DFT results

1. GaAlAsSb [P3m1], at 6 GPa: TPSSh calculated Eg (direct) 1.150 eV
2. monoclinic Cu₂CdSiSe₂Te₂ [C2]: GW (G₀W₀@r²SCAN) calculated Eg (direct) 0.979 eV